Computed values

DFT-r2SCAN gives Cs3NaW2O8 (No. 31) a net spin moment of 0.00 μB per atom.
DFT-HSE06 gives Sn2TeO7 (I-42d) a calculated energy gap of 2.34 eV.
VASP (PBE) predicts that the Au overlayer formed on Pd(100) at T = 370 K and F = 0.05 ML s⁻¹ has a terrace diffusion barrier Ed of 0.601 eV, an activation barrier for downward interlayer transport of 0.497 eV, a base-10 logarithm of the areal density of islands in cm⁻² of 12.25, a proportion of seed left uncovered after 1 monolayers of 1.33 % and an atoms exchanged into the seed of 0.1 %.
DFT-PBEsol predicts that ReOs3B4 (No. 187) has a net spin moment of 0.00 μB per atom.
DFT-r2SCAN gives RuIr2Si2 (No. 164) a crystal density of 12.86 g/cm3, a decomposition energy ΔEd (compound minus competing phases) of 35 meV per atom, a cohesive energy (E_coh) of 6.57 eV/atom and a DOS at the Fermi level of 0.52 per eV per atom.
r²SCAN+rVV10 predicts that the (0 0 1) face of SrRh2Sb2 (No. 139) has a γ_surf of 0.81 J/m2.
DFT-r2SCAN gives the (3 0 1) face of IrPtSi3 (No. 62) a γ_surf of 1.70 J/m2.
DFT-PBE predicts that IrAuBe2 (No. 225) has a ΔHf of -0.32 eV/atom.
r²SCAN+rVV10 gives KBICl3 (No. 4) a net spin moment of 0.00 μB per atom.
DFT-r2SCAN gives H|Si3|Cl at −2.5% strain with 13×10¹² electrons per cm² a band gap change due to the Stark effect of -47 meV, a gate voltage Vg of 2.14 V and a CET of 1.70 nm.
DFT-r2SCAN predicts that LaPt2P2 (No. 129) has a crystal density of 10.88 g/cm3, a decomposition energy ΔEd (compound minus competing phases) of 96 meV per atom, a cohesive energy (E_coh) of 5.54 eV/atom and a DOS at the Fermi level of 0.27 per eV per atom.
VASP (LDA) predicts that Si:P (20 nm, 4×10²⁰ cm⁻³) on Si:In (1×10¹⁸ cm⁻³) annealed for 0.008 s at 1200 °C has a dopant drive-in of 8.21 nm, a sheet resistance of 230 Ω/sq, a junction abruptness of 1.07 nm/decade and an active dopant concentration at zero depth of 33.3 10¹⁹ cm⁻³.